Computed values

r²SCAN (VASP, relaxed, k points: 4) gives a-Ti$_{0.50}$(Si,Ge)0.50/Si$_{0.5}$Ge$_{0.5}$ interface model 13 with Ga_Ge in plane 5 (site 3, first shell of 1 Ge and 3 Si) a ΔE$_{seg}$ (bulk reference) of -0.09 eV, a ΔSBH for electrons of 0.615 eV and a ΔV on dopant incorporation of -1.95 Å3.